DFT results

crystal, space group, case, functional, remark, lowest phonon scattering resonance frequency (sharp or broad) from phase-shift analysis [THz]
4H-silicon carbide, #186, "F_C, 4H polytype, hexagonal C site, charge state +1, F relaxed off-center", r2SCAN + T-matrix, not checked against measurements; the defect's scattering is probably a little low; a charged defect's resonance can depend on the cell's size, 4.0
c-boron arsenide, -, "Sb_B, uncharged", r2SCAN + T-matrix, "not checked against measurements; rough, as its electronic state depends on the k-points; rough, as an atom is too loosely held to be harmonic", 1.2
zincblende gallium arsenide, #216, "Na_i, charge state +1", HSE06 (partly with r2SCAN force constants) + T-matrix, not checked against measurements; the defect's scattering is probably a little low; a charged defect's resonance can depend on the cell's size, 3.7
diamond cubic Si, Fd-3m, "Mo on Si's site, neutral, 2 unpaired electrons", PBEsol (partly with r2SCAN force constants) + T-matrix, "not checked against measurements; leaves out scattering by the defect's spin or reorientation; from a small supercell, whose images affect the defect strongly", 2.1
carbon, #227, "Al_C, charge state +1, 2 unpaired electrons", r2SCAN + T-matrix, "not checked against measurements; leaves out scattering by the defect's spin or reorientation; rough, as its spin state depends on the k-points; sensitive to a small gap between the defect's levels", 11
rutile tin dioxide, #136, "Ti_Sn, uncharged", HSE06 (partly with r2SCAN force constants) + T-matrix, not checked against measurements, 7.9
β-Ga2O3, C2/m, "As on Ga's site, octahedral Ga site, neutral", HSE06 (partly with r2SCAN force constants) + T-matrix, not checked against measurements, 6.2
wurtzite aluminum nitride, #186, "vacancy on the N sublattice, charge state +1", r2SCAN + T-matrix, not checked against measurements; the defect's scattering is probably a little low; a charged defect's resonance can depend on the cell's size; a lower structure may have been missed; this charge state may not be the stable one, 5.3
wurtzite ZnO, P63mc, "Pt on Zn's site, charge -1, 1 unpaired electron, Pt relaxed off the site", r2SCAN + T-matrix, not checked against measurements; the defect's scattering is probably a little low; a charged defect's resonance can depend on the cell's size; leaves out scattering by the defect's spin or reorientation, 0.97
MgO, Fm-3m, "interstitial Zn, charge +2", r2SCAN + T-matrix, not checked against measurements; the defect's scattering is probably a little low; a charged defect's resonance can depend on the cell's size, 2.7
zinc-blende InP, F-43m, "interstitial Na, charge +1", HSE06 (partly with r2SCAN force constants) + T-matrix, not checked against measurements; the defect's scattering is probably a little low; a charged defect's resonance can depend on the cell's size, 2.5